Simulation summary

crystal; theory; remark; upper-limit estimate of log10(k∞ / s⁻¹) at T = 200 °C; upper-limit estimate of log10(k∞ / s⁻¹) at T = 300 °C; upper-limit estimate of log10(k∞ / s⁻¹) at T = 400 °C
the gas-phase reaction MoO2(NEt2)2 → MoO2(NEt2) + NEt2; a collision-limit estimate on PBE0-D3(BJ); not checked against measurements; -14.3; -8.2; -3.9
the gas-phase reaction [BaMe2]2 → 2 BaMe2; a collision-limit estimate on r2SCAN-D4//PBE0-D3(BJ); not checked against measurements; -1.6; 2.1; 4.7